Computed values

| Formula | Symmetry | Case | Method | Remark | Result |
|---|---|---|---|---|---|
| tetragonal CsNiC<sub>2</sub>N<sub>2</sub>Br | I4/mmm, No. 139 | neutral nickel-on-bromine antisite (Ni<sub>Br</sub>), 28-atom cell, from the pure elements | DFT (LDA) | doubtful: it includes the strain energy of another functional's geometry | ΔE<sub>f</sub> 5.6 eV |
| monoclinic Pt<sub>3</sub>Ni<sub>5</sub> | C2/m, No. 12 | platinum-site lead (Pb<sub>Pt</sub>) (site 2 of 2), 1 in 9 | DFT (r2SCAN) | - | density of states within about 0.4 eV of the Fermi energy 0.996 states/eV per atom; spin polarization ratio near the Fermi energy -61.16 %; net μ<sub>spin</sub> per cell 13.15 μ_B; highest spin moment of any atom 0.915 μ_B |
| rock-salt SnSe | Fm-3m | neutral Sn vacancy, 32-atom cell, Sn-rich | LAK | doubtful | ΔE<sub>f</sub> 0.7 eV |
| cubic PtCu<sub>3</sub> | Pm-3m, No. 221 | (111) facet, 4.2 Å film | DFT (PBEsol) | - | workfunction 5.2 eV |
| tetragonal AgIn<sub>4</sub> | I4/m, No. 87 | (110) facet, 9.8 Å film | mTASK | doubtful: the cells may differ in a second way, such as a distortion that only some of them made, so their differences needn't come from the stated change | workfunction 3.6 eV |
| tetragonal SmSF | P4/nmm, No. 129 | (100) facet, 3.9 Å film | DFT (PBEsol) | - | surface energy per unit area 0.5 J/m2 |
| tetragonal SrNi<sub>4</sub>Cu<sub>8</sub> | I4/mmm, No. 139 | - | PET-OMat-S (machine-learned potential) | - | bulk modulus 116 GPa |
| monoclinic ordered Cd<sub>0.125</sub>Zn<sub>0.875</sub>S | Pm, No. 6 | sulfur-site selenium (Se<sub>S</sub>) (site 6 of 8), 1 in 16 | MACE-MPA-0 (machine-learned potential) | - | substitution energy 0.3 eV |